When scandium-doped HfO2, antipolar orthorhombic phase (Pbca), 6.25% of cation sites doped, 1.56% of oxygen sites vacant as compensation (lattice-matched to the polar phase's (001) plane under +3% biaxial strain, own minimum-energy orientation, cation disorder from a single Hf30Sc2O63 SQS) is calculated with HSE06 on r2SCAN+rVV10 geometries (remark: not checked against measurements), the energy of the highest filled state with respect to the polar Pca2_1 film's, with the anions as the alignment reference is -0.01 eV and the E_CBM − E_CBM(polar Pca21 film), aligned at the anions is 0.07 eV.

We ran rev-vdW-DF2 on the band of the in-plane vibration of H bonded to three Ru (2 modes per cell) at the reacting site before the step Cl* + H* → HCl (earlier: HCl dissociates at a bond to H) on bare Ru(0001) (1.0 nm² cell) (remark: not checked against measurements) and found that its IR intensity per cell with the field normal to the surface is 0.0 km/mol.

When 90° Shockley partial dislocation with an C interstitial in cubic Ge in #227 (Burgers vector 1/6⟨112⟩, line along ⟨110⟩, glide plane (111), core structure: glide set, with the double-period reconstruction, one defect per 16.1 Å of line) is calculated with r2SCAN meta-GGA, the nearest-neighbour distance of C in the bulk, charge state 0 is 1.83 Å, the Löwdin atomic charge on C in the bulk (q = 0) is -0.85 e and the ΔV_rel (bulk, q = 0) is 12.7 Å^3.

We ran PBEsol on HSE06 geometries on Ca on Al's site next to Ca on Al's site in wurtzite AlN in P63mc (charge 0, spin 1, about C1 symmetry, nucleus: Al with 4 N at 1.85 to 1.95 Å, 4.93 Å from the atom with the most spin) (remark: the isotropic part lacks core polarization) and found that its ²⁷Al isotropic hyperfine coupling constant is -7.12 MHz and its axial part b of the aluminum-27 hyperfine interaction (A∥ = A_iso + 2b) is 0.31 MHz.

When a vacancy of O next to a vacancy of Si in ZrSiO4 in I41/amd (charge -1, spin 1/2, about C1 symmetry, nucleus: Si with 4 O at 1.62 to 1.63 Å, 5.49 Å from the atom with the most spin) is calculated with r2SCAN on HSE06 geometries (remark: this charge is never the stable one; the isotropic part lacks core polarization), the isotropic hyperfine constant a(²⁹Si) is -0.76 MHz and the axial spin-dipolar term b of the ²⁹Si A-tensor (A∥ = a_iso + 2b) is -0.20 MHz.

We ran r2SCAN+rVV10 on Ag/1T-PtS2 monolayer (single adatom) (remark: may depend on the cell and k-mesh) and found that its shortest adatom–S bond length at the global-minimum site is 2.60 Å, its height above the topmost atom of the clean surface at the most stable adsorption site is 1.73 Å, its Bader charge in the ground-state adsorption site is 0.44 e and its adatom local spin magnetic moment, magnitude, by Hirshfeld analysis at the energetically most favourable site is 0.08 μ_B.

We ran DFT (PBEsol) on the band of the antisymmetric C-H stretch of CH3 bonded to C (4 modes per cell) at the reacting site after the step O-H* + Hf(MeCp)2Me(OMe) → O-Hf(MeCp)2Me* + MeOH on α-cristobalite SiO2(101) with a single-silanol density of 4.9 nm⁻² (cell area 1.6 nm²) (remark: not checked against measurements; the product may have lower forms; rough, from few k-points) and found that its IR intensity per cell summed over both in-plane directions is 19 km/mol.

When the band of the Si-H stretch of SiH bonded to three Ir (one mode per cell) at the reacting site after the step SiH2Cl* → SiH2* + Cl* (earlier: SiH2Cl2 dissociates at its bond to Cl) on clean Ir(111) (cell area 1.0 nm²) is calculated with rev-vdW-DF2 (remark: one H had left the Si atom beforehand, which the equation doesn't show; the product may have lower forms), the mean internuclear distance r of the bonds taking part in the stretch is 1.494 Å.

We ran HSE06 on r2SCAN geometries on an O atom (neighbours Ga at 1.88 Å (which has 4 O), Ga at 1.92 Å (4 O), In at 2.23 Å (4 O); 2.97 Å from the defect) at an O vacancy holding one H (charge 0; as H on metal; the missing O was bonded to 1 In and 2 Ga; nearest metals Ga at 1.7 Å, Ga at 1.7 Å, Zn at 2.9 Å, In at 3.4 Å and Zn at 3.5 Å) in InGaZnO4 (amorphous, quench rate = 270 K/ps) (remark: a learned potential made the glass; this form is never the stable one in HSE06) and found that its site-projected s spin magnetisation (PAW sphere) is 0.007 electrons and its α minus β p-electron population in the atom's PAW sphere is 0.053 electrons.

When an O atom (bonded to 1 In and 3 Zn; 3.23 Å from the defect) at an O vacancy (charge +2; the missing O was bonded to 1 In and 3 Zn; nearest metals Zn at 1.9 Å, Zn at 2.3 Å, In at 2.3 Å, Zn at 2.6 Å and Zn at 2.9 Å) in amorphous In-Zn-O with In:Zn = 1:2 is calculated with r2SCAN meta-GGA (remark: not checked against measurements; a learned potential made the glass; without the cell's charged background, about 0.2 eV higher per unit of positive charge; with the core hole its sign may differ), the initial-state oxygen 1s core-electron binding energy minus its mean value in the film without defects is -0.22 eV and the initial-state O 1s core-level binding energy shift relative to the same atom in the defect-free structure is -0.03 eV.

We ran rev-vdW-DF2 on an ordered monolayer of the thiol C8H18S (R-SH → RS* + ½ H2, R = octyl) on bare WC(0001), ending in W (Γ = 5.47 molecules nm⁻², 2/cell) (remark: this kind of calculation missed its lab check; such changes were mostly too negative) and found that its work function shift ΔΦ on coating is -2.39 eV.

When an O atom (bonded to 1 Si at 1.86 Å and 3 W at 2.09 to 2.31 Å; bonded to the added Si; 1.4 Å outside the electrode's outer plane) at Si on Hf's site (2.8 Å into the monoclinic HfO2(010) from the electrode's outer plane) in a stack of W(110)-electrode/monoclinic HfO2(010)/W(110)-electrode structure is calculated with LAK ΔSCF on r2SCAN geometries (remark: atoms' shifts narrowly missed their lab check; one small model of the interface; includes a wider rearrangement of the stack; atoms move off their sites; the shift's zero is unsure by a few tenths of an eV), the O 1s binding energy shift referenced to the average in defect-free monoclinic HfO2(010) at 3–5.5 Å from the metal is 0.19 eV.

We ran r2SCAN+rVV10 on a free-standing (101) film of 8 cation layers cut from tetragonal (P42/nmc) Hf0.5Zr0.5O2 (indexed on a 3.6 × 3.6 × 5.2 Å cell, Hf and Zr in alternate planes, with 4 × (O replaced by 2 F) on each face per 45 Å² cell) (remark: not checked against measurements; it may have no barrier to the lower form; only metastable) and found that its γ_surf (mean of both faces, relative to the crystal and free HF and H2O at 0 K) is -1.00 J/m2, its energy measured from bulk monoclinic (P21/c) and reservoirs of free HF and H2O at 0 K is -81.1 meV per cation, its ΔE above the lowest-energy configuration found for the same film is 36 meV per cation, its absolute vacuum-level difference between the two surfaces is 0.10 eV and its ionisation energy change ΔIE from the bare film (bulk band-edge reference, two-face average) is 0.66 eV.

We ran r2SCAN meta-GGA on Sr on Hf's site next to W on Hf's site in monoclinic HfO2 in P21/c (in its lowest form at each charge) (remark: not checked against measurements) and found that its (−/2−) defect level above the top of the valence band is 3.32 eV, its linear pressure coefficient of ε(-1/-2) − E_VBM is 30 meV/GPa and its linear pressure coefficient of E_CBM − ε(-1/-2) is -25 meV/GPa.

When a near-interfacial H_i defect in the SiO2-on-4H-SiC(11-20) structure (on the a-SiO2 side, 4.3 Å from interface 1, bonds: 1 O at charge +1, 1 Si at charge -1) is calculated with HSE06 hybrid DFT (remark: one site in one model; not converged with the cell's size; this method missed its lab check), the ε(+1/-1) − E_VBM, 4H-SiC is 2.42 eV, the +1/-1 defect level measured down from the conduction-band bottom of 4H-SiC is 0.71 eV, the trap energy ET − EV for the +1/-1 transition, with respect to the a-SiO2 valence band is 4.73 eV and the Ec − E(+1/-1), amorphous SiO2 is 2.74 eV.

When a lone aluminum adatom at a B step on Al(111) whose edge has manganese in every second site is calculated with RPBE (remark: the same calculation in r2SCAN+rVV10 missed its lab check on barriers; the added element's arrangement is assumed), the activation energy for adatom hopping on the upper terrace is 0.000 eV, the ledge diffusion barrier, hopping at the foot of the step is 0.521 eV, the downhill hopping barrier across the step, from the upper edge is 0.056 eV, the EES (hopping), descent saddle relative to terrace saddle is 0.115 eV, the activation energy for step descent via the exchange mechanism, starting at the upper edge is 0.056 eV and the step-edge (Ehrlich–Schwoebel) barrier for interlayer exchange, descent saddle minus terrace saddle is 0.115 eV.

When a 4-atom Fe cluster on TiN(111), with a full layer of O in the places of the next N (lowest form found, unreacted with the surface) is calculated with r2SCAN+rVV10 (remark: this method missed its lab check; rests on an intact structure that is metastable against reacting with the surface; an idealized termination), the dissociation energy for loss of one atom as an isolated adatom is 0.61 eV.

We ran r2SCAN meta-GGA on a Zn atom (neighbours O at 1.75 and 1.76 Å; nearest metal Zn at 2.78 Å; 2.42 Å from the defect) at an O vacancy (charge +2; the missing O was bonded to 4 Zn; nearest metals Zn at 2.3 Å, Zn at 2.4 Å, Zn at 2.6 Å, Zn at 3.3 Å and Zn at 3.4 Å) in amorphous Ga-Zn-O with Ga:Zn = 1:5 (remark: such values missed their lab check; a learned potential made the glass) and found that its ⁶⁷Zn C_Q is -63.3 MHz and its EFG tensor asymmetry is 0.10.

When the reaction Mo(CH2CHCH2)Cp(CO)2* → Mo(cyclo[CCHCHCHCH])(CH2CHCH2)(CO)2* + H* on Mo(321) precovered with 1.8 (Cp) per nm² (surface cell area 1.67 nm²) is calculated with harmonic transition-state theory on RPBE//rev-vdW-DF2 (remark: an adsorbate's ring lies on the surface, and has nearly left its metal; it may split as it lands; may be too fast, as any rise to the separated fragments isn't counted), the log10 kf(200 °C) in s⁻¹ is 3.4, the log10 kf(300 °C) in s⁻¹ is 5.2 and the log10 kf(400 °C) in s⁻¹ is 6.4.

When an In atom (bonded to 5 O; 3.91 Å from the defect) at an O vacancy holding two H (charge 0; as two H on metals; the missing O was bonded to 3 In and 1 Zn; nearest metals In at 2.2 Å, Zn at 2.2 Å, In at 2.3 Å, In at 2.5 Å and Ga at 3.2 Å) in amorphous oxide with a metal composition of In:Ga:Zn = 4:1:1 is calculated with r2SCAN meta-GGA (remark: such values missed their lab check, which had only other elements; a learned potential made the glass), the ¹¹⁵In quadrupolar coupling constant C_Q is 167 MHz and the EFG tensor asymmetry is 0.87.

We ran r2SCAN+rVV10//rev-vdW-DF2 on bond cleavage in SiBrCH3* to yield CH3* and SiBr* on the Si-terminated HfSi(210) slab (bulk cell with b < c < a) (remark: the same calculation in rev-vdW-DF2 missed its lab check) and found that its activation energy from the adsorbed reactant is 1.42 eV.

We ran r2SCAN meta-GGA on an O atom (bonded to 3 Ga and 1 Zn at 1.90 to 2.24 Å) in amorphous Ga-Zn-O with Ga:Zn = 2:1 (quenched, defect-free, sample ID 3) (remark: such values missed their lab check; a learned potential made the glass) and found that its ¹⁷O NMR quadrupolar coupling parameter C_Q is 3.68 MHz and its EFG tensor asymmetry is 0.27.

We ran r2SCAN+rVV10 on rev-vdW-DF2 geometries on an ordered monolayer of the alcohol C8H18O (R-OH → RO* + ½ H2, R = octyl) on clean Ni(111) (Γ = 3.85 molecules nm⁻², 1/cell) (remark: this kind of calculation missed its lab check; such changes were mostly too negative) and found that its work function shift ΔΦ on coating is -1.67 eV.

We ran rev-vdW-DF2 on a single sodium atom supported on bare m-ZrO2(-111) (remark: the same calculation in r2SCAN+rVV10 missed its lab check on barriers) and found that its minimum activation energy for surface diffusion by hopping is 0.425 eV and its hopping diffusion barrier E_hop along the next-easiest direction after the easiest is 0.492 eV.

When the polar Pca2₁ phase of ZrO2 with 12.5 cat.% Ti (-2% biaxially strained (001) film, disorder represented by a single Zr28Ti4O64 SQS, concerted polarization flip, polar and spacer layers exchanging roles) is calculated with HSE06 on r2SCAN+rVV10 geometries, the theoretical band gap (at the transition state) is 4.72 eV.

We ran LAK on r2SCAN geometries on SiGe:Be (F-43m, N_Be = 3.7×10²⁰ cm⁻³, 1.56% of Si sites) (atomically ordered alloy, neutral dopants on a regular lattice, r2SCAN cell of the dopant-free crystal, SOC off) (remark: not checked against measurements) and found that its number of delocalised holes introduced per dopant is 2.

When a nearest-neighbor N(O)–Si(Ge) pair in rutile GeO2 in #136 (charge 0, spin 1/2, about C2v symmetry, nucleus: O with 1 Si at 1.80 Å and 2 Ge at 1.89 to 1.93 Å, 2.58 Å from the atom with the most spin, mean of 4 alike) is calculated with HSE06 hybrid DFT, the net p-electron spin within the atom's projector augmented-wave sphere is 0.013 electrons.

When Zn2SnO4 (P4122) doped with 3.1×10^21 cm^-3 Sb on Zn sites (12.5% substitution) (periodically repeated neutral dopants, site with 4 O neighbors and point symmetry 2, r2SCAN lattice constants of the pristine host, no SOC) is calculated with LAK on r2SCAN geometries (remark: not checked against measurements; its carriers are neither clearly free nor bound), the valence-band shift ΔEv relative to the undoped crystal, aligned at the host cores is -0.072 eV, the unfolded spectral weight of the valence band maximum is 86 % and the Sb character at the top of the valence band is 0.5 %.

We ran DFT-LDA on polar o-Hf0.75Zr0.25O2 with 6.25% of the cations replaced by Sc and 1.56% of the O sites left vacant as compensation (fully relaxed, one Hf23Zr7Sc2O63 SQS, uniform shift-across (SA) switching path through Pbcm, O passing through the cation planes) (remark: not checked against measurements) and found that its barrier height for polarization switching is 156.2 meV per formula unit, its energy of the polarization-reversed state with respect to the starting state, for a fixed dopant arrangement is 0.9 meV per formula unit and its ½ΔP on switching, c-axis component is 66.8 μC/cm².

We ran B2GP-PLYP-D3(BJ)//ωB97X-D3(BJ) on the gas-phase dissociative ionization e⁻ + MgCp2(OH2) → MgCp2⁺ + H2O + 2 e⁻ (remark: not checked against measurements) and found that its thermodynamic energy threshold E_thr at 0 K is 8.23 eV.

When C on Si's site next to Cl on C's site in 4H-SiC in P63mc (4H polytype, charge +2, spin 1/2, on the hexagonal site of Si and the quasi-cubic site of C, about Cs symmetry, nucleus: Si with 4 C at 1.88 to 1.94 Å, 3.06 Å from the atom with the most spin, mean of 2 alike) is calculated with HSE06 hybrid DFT (remark: the isotropic part lacks core polarization), the isotropic hyperfine constant a(²⁹Si) is -30.3 MHz and the axial spin-dipolar term b of the ²⁹Si A-tensor (A∥ = a_iso + 2b) is -1.84 MHz.

When an O atom (in C2HCoO2; bonded to C; one of 2 alike) of the adsorbed product of the step Si-H* + CoCp(CO)2 → Si-Co(CO)2* + CpH on Si(100)-(2×1), with one H on each dimer atom (coverage 0.85 per nm²) is calculated with HSE06 ΔSCF on r2SCAN+rVV10 geometries (remark: its lab check passed, but had no case like this; the product may have lower forms), the binding energy Eb of the oxygen 1s level with respect to the vacuum level of the surface without adsorbates (calibrated to one measured line) is 537.30 eV.